Formula	Functional	Remark	Result
gaseous Ni(NH2)2Cl2	r2SCAN-D4//ωB97X-V	spin-contaminated; a species has a lower, rearranged form	energy of the triplet relative to the singlet 17.5 kJ/mol; energy of the quintet relative to the singlet 67.2 kJ/mol
gaseous Mo(N(CH3)2)3I	PW6B95-D3(BJ)//ωB97X-D3(BJ)	-	energy of the triplet relative to the singlet 15.7 kJ/mol